With DFT (r2SCAN), we obtain for C_i at the Si-terminated core of the 30° Shockley partial of a basal-plane dislocation in hexagonal SiC in P6_3mc (4H polytype, Burgers vector 1/3⟨1-100⟩, line along ⟨11-20⟩, glide plane (0001), core structure: glide set, with its core atoms paired along the line, one defect per 12.3 Å of line) (remark: not checked against measurements) a transition level above the bulk valence band (-1/-2, in the bulk) of 2.32 eV.
Calculations on Ni on Si's site at the 90° Shockley partial in Si in Fd-3m (Burgers vector 1/6⟨112⟩, line along ⟨110⟩, glide plane (111), core structure: glide set, with the double-period reconstruction, one defect per 15.4 Å of line) with DFT (r2SCAN) (remark: not checked against measurements) yield a transition level above the bulk valence band (0/-1, at the core) of 0.46 eV, a transition level above the bulk valence band (+1/0, in the bulk) of 0.09 eV and a transition level above the bulk valence band (0/-1, in the bulk) of 0.42 eV.
With HSE06 on r2SCAN geometries, we obtain for the Ga vacancy at the threading edge (a-type) dislocation in GaN in P63mc (Burgers vector 1/3⟨11-20⟩, line along [0001], glide plane (1-100), core structure: 5/7 ring, one defect per 10.4 Å of line) (remark: not checked against measurements) a transition level above the bulk valence band (-1/-2, in the bulk) of 1.78 eV and a transition level above the bulk valence band (-2/-3, in the bulk) of 2.27 eV.
Calculations on S on As's site at the As core of the perfect 60° dislocation in GaAs in F-43m (Burgers vector 1/2⟨110⟩, line along ⟨110⟩, glide plane (111), core structure: glide set, with a 5/7 ring and a single period, one defect per 16.0 Å of line) with HSE06 on r2SCAN geometries (remark: not checked against measurements; includes the potential of a charged line, which depends on the cell) yield a transition level above the bulk valence band (+1/-1, at the core) of 0.98 eV.